Computed values

With PBEsol on HSE06 geometries, we obtain for the La-O pair (La_Al–O_i) in alpha-Al2O3 (R-3c) (charge -1, spin 1/2, about C1 symmetry, nucleus: O with 4 Al at 1.82 to 2.02 Å, 3.9 Å from the atom with the most spin) (remark: this charge is never the stable one) a ¹⁷O isotropic hyperfine coupling constant of -16.8 MHz, an anisotropic part b of the ¹⁷O hyperfine interaction (A∥ = a_iso + 2b) of -5.10 MHz, a ¹⁷O C_Q of 1.95 MHz and a Voronoi atomic spin population ρ of 0.029 electrons.

With PBEsol on HSE06 geometries, we obtain for Fe on Ga's site next to Zr on Ga's site in β-Ga2O3 (C2/m) (charge +1, spin 5/2, on the Ga site with 6 O at a mean 2.00 Å and the Ga site with 6 O at a mean 2.00 Å, about C1 symmetry, nucleus: O with 2 Ga at 1.84 to 1.95 Å and 1 Fe at 1.92 Å, 1.92 Å from the atom with the most spin) a ¹⁷O isotropic hyperfine coupling constant of -13.7 MHz, an anisotropic part b of the ¹⁷O hyperfine interaction (A∥ = a_iso + 2b) of -2.16 MHz, a ¹⁷O C_Q of 3.71 MHz and a Voronoi atomic spin population ρ of 0.203 electrons.

With HSE06 hybrid DFT, we obtain for B on Mg's site next to F on O's site in MgO (Fm-3m) (charge -1, spin 1/2, about Cs symmetry, nucleus: O with 5 Mg at 1.95 to 2.06 Å, 2.56 Å from the atom with the most spin, mean of 2 alike) a ¹⁷O isotropic hyperfine coupling constant of -19.7 MHz, an anisotropic part b of the ¹⁷O hyperfine interaction (A∥ = a_iso + 2b) of -3.21 MHz, a ¹⁷O C_Q of 1.44 MHz, an asymmetry parameter of the electric-field-gradient (EFG) tensor of 0.41, a Voronoi atomic spin population ρ of 0.025 electrons and a spin-up minus spin-down s occupation in the atom's PAW sphere of 0.002 electrons.

With PBEsol on HSE06 geometries, we obtain for Ru on Sn's site in rutile SnO2 (P42/mnm) (charge +1, spin 3/2, about D2h symmetry, nucleus: O with 3 Sn at 2.05 to 2.07 Å, 3.62 Å from the atom with the most spin, mean of 4 alike) a ¹⁷O isotropic hyperfine coupling constant of -0.23 MHz, an anisotropic part b of the ¹⁷O hyperfine interaction (A∥ = a_iso + 2b) of -0.30 MHz, a ¹⁷O C_Q of 6.63 MHz and a Voronoi atomic spin population ρ of 0.004 electrons.

With DD-PBE0 on HSE06 geometries, we obtain for the Ca-Zr pair (Ca_Y–Zr_Y) in cubic Y2O3 (Ia-3) (charge -1, spin 1/2, on the Y site with 6 O at a mean 2.28 Å and the Y site with 6 O at a mean 2.28 Å, about C1 symmetry, nucleus: O with 1 Zr at 2.15 Å and 3 Y at 2.24 to 2.34 Å, 2.15 Å from the atom with the most spin) a ¹⁷O isotropic hyperfine coupling constant of -13.8 MHz, an anisotropic part b of the ¹⁷O hyperfine interaction (A∥ = a_iso + 2b) of -5.22 MHz, a ¹⁷O C_Q of -1.00 MHz and a Voronoi atomic spin population ρ of 0.081 electrons.

With PBEsol on HSE06 geometries, we obtain for the N-N pair (N_O–N_O) in tetragonal GeO2 (charge 0, spin 1, about C2h symmetry, nucleus: O with 3 Ge at 1.86 to 1.91 Å, 2.89 Å from the atom with the most spin, mean of 4 alike) a ¹⁷O isotropic hyperfine coupling constant of 1.22 MHz, an anisotropic part b of the ¹⁷O hyperfine interaction (A∥ = a_iso + 2b) of 0.18 MHz, a ¹⁷O C_Q of 7.59 MHz and a Voronoi atomic spin population ρ of -0.002 electrons.

With PBEsol on HSE06 geometries, we obtain for the Ca-S pair (Ca_Hf–S_O) in monoclinic HfO2 (charge -1, spin 1/2, on the O site with 3 Hf at a mean 2.08 Å, about C1 symmetry, nucleus: O with 2 Hf at 1.97 to 2.03 Å and 1 Ca at 2.22 Å, 3.11 Å from the atom with the most spin) (remark: this charge is never the stable one) a ¹⁷O isotropic hyperfine coupling constant of -4.81 MHz, an anisotropic part b of the ¹⁷O hyperfine interaction (A∥ = a_iso + 2b) of -3.08 MHz, a ¹⁷O C_Q of -0.99 MHz and a Voronoi atomic spin population ρ of 0.022 electrons.

Calculations on the Al-F pair (Al_Zr–F_i) in m-ZrO2 (charge -1, spin 1/2, about C1 symmetry, nucleus: O with 1 O at 2.07 Å and 3 Zr at 2.09 to 2.18 Å, 2.07 Å from the atom with the most spin) with HSE06 hybrid DFT (remark: this charge is never the stable one) yield a ¹⁷O isotropic hyperfine coupling constant of -54.0 MHz, an anisotropic part b of the ¹⁷O hyperfine interaction (A∥ = a_iso + 2b) of -59.5 MHz, a ¹⁷O C_Q of -3.92 MHz, an asymmetry parameter of the electric-field-gradient (EFG) tensor of 0.31, a Voronoi atomic spin population ρ of 0.354 electrons and a spin-up minus spin-down s occupation in the atom's PAW sphere of 0.009 electrons.